DFT results

Compound & Symmetry & System & Functional & Remark & Result \\
\hline
Cd$_{2}$HgS$_{2}$Se & Cm & neutral point defect Hg$_\text{i}$, supercell size: 36 atoms & HSE06@PBE & - & calculated largest E$_{g}$ near the Fermi energy 0.784 eV; calculated energy of the lowest unoccupied state relative to the highest occupied state 0.784 eV \\
Pb$_{3}$Sn$_{2}$S$_{3}$Se$_{2}$ & Cm & neutral point defect V$_\text{Pb}$ (site 2 of 3), supercell size: 30 atoms & HSE06 & doubtful: the step to a band edge, which was taken from another method's bands, may not hold here & calculated largest E$_{g}$ near the Fermi energy 0.427 eV; calculated energy of the lowest unoccupied state relative to the highest occupied state 0.000 eV \\
HfTaSe4 & P2/m & sheet, 2 layers & LDA & - & workfunction 5.1 eV \\
SnHfGeSiO$_{8}$ & P2 & - & PBE & - & average electron effective mass 0.32 m₀ \\
AuAg & R-3m & neutral N interstitial, 32-atom cell, Ag-rich & PBEsol & doubtful: it includes the strain energy of another functional's geometry & defect formation enthalpy ΔH$_{f}$ 3.0 eV \\
copper indium aluminum oxide Cu$_{3}$In$_{2}$AlO$_{6}$ & C2/m & (100) facet, 21.1-Å-thick slab & PBEsol & - & electron affinity 5.5 eV \\
Li$_{6}$SiWS$_{8}$ & P-42m & - & r²SCAN+D3(BJ) & doubtful: the average over energy may be far from the value at the Fermi level itself, and can even change the other way & DOS within ~0.4 eV of E$_{F}$ 0.360 states/eV per atom \\
Ta$_{2}$Nb$_{2}$CN$_{3}$ & C2/m & - & r2SCAN & doubtful: it includes the strain energy of another functional's geometry & enthalpy of formation -1.1 eV per atom \\
Y$_{3}$FeCu intermetallic & P6$_{3}$/m & - & PBE+rVV10L & - & calculated energy band gap 0.0 eV \\
magnesium zinc chloride Mg$_{2}$ZnCl$_{6}$ & - & point defect Br$_\text{Cl}$ (next to 1 Mg and 2 Zn) in a sheet, 1 out of 18 & PBE & - & electron affinity 3.2 eV \\
Ag & R-3m & (10-11) surface, 7.4 Å film & SCC-DFTB (tight binding) & - & DOS within ~0.2 eV of E$_{F}$ 0.336 states/eV per atom \\
Co$_{3}$Cu intermetallic & Pm-3m & - & TPSS & doubtful: it includes the strain energy of another functional's geometry & ΔH$_{mix}$ from the Fm-3m end members Cu and Co 101.9 meV atom⁻¹ \\
indium copper oxide InCu$_{3}$O$_{2}$ & R-3m & - & PBE & - & stiffness matrix element C44 4.71 GPa \\
cobalt nickel silicide Co$_{2}$NiSi$_{6}$ & I4/mmm & (100) facet, 7.6-Å-thick slab & r2SCAN & - & workfunction 5.1 eV \\
Al$_{2}$SeS & P3m1 & isolated sheet, 4 layers thick & PBE+D3(BJ) & doubtful & valence band maximum below the vacuum level 5.6 eV \\
WSSe & - & neutral S-on-W antisite in a sheet, 36-atom cell & PBE & doubtful & valence band maximum below the vacuum level 5.1 eV \\
BiSbTe$_{2}$Se & R3m & isolated sheet, 2 layers thick & PBE+D3(BJ) & doubtful & electron affinity 5.0 eV \\
zinc-blende BeSe & F-43m & neutral Li interstitial, 54-atom cell & PBEsol & - & greatest distance moved by any host atom 0.121 angstrom \\
Cu4Al3 & R-3m & - & MACE-MPA-0 (machine-learned potential) & - & atomic volume 14 Å³/atom \\
hafnium tin oxide HfSnO$_{4}$ & Cmmm & (010) facet, 13.7-Å-thick slab & HSE06@PBE & - & calculated min. direct gap 3.713 eV \\
NbMoS4 & P-6m2 & neutral O interstitial, under +3% of biaxial strain in the (0001) plane, 24-atom cell & rVV10 & - & greatest distance moved by any host atom 0.318 angstrom \\
SbIn$_{2}$Bi$_{3}$ & P-6m2 & - & r2SCAN & - & DOS within ~0.4 eV of E$_{F}$ 0.527 states/eV per atom \\
hafnium zirconium niobium nitride HfZr$_{2}$NbN$_{4}$ & P-6m2 & point defect B$_\text{N}$ (next to 3 Nb and 3 Zr), 1 out of 16 & PBEsol & - & DOS within ~0.4 eV of E$_{F}$ 0.298 states/eV per atom \\
molybdenum chromium carbide MoCrC$_{2}$ & P-3m1 & - & PBEsol & - & DOS within ~0.2 eV of E$_{F}$ 0.443 states/eV per atom; mean Fermi velocity ⟨v$_{F}$⟩ 3.046 10⁵ m/s; arithmetic mean of the Voigt and Reuss shear moduli 243.3 GPa; E$_{VRH}$ 595.4 GPa; stiffness matrix element C11 581.1 GPa; stiffness matrix element C12 202.6 GPa \\